When Ti<sub>3</sub>Ni<sub>4</sub>Al<sub>2</sub> (P-3m1) is calculated with GGA-PBEsol, the line resistivity at 8 nm linewidth and 300 K (square cross-section) is 137.0 μΩ·cm.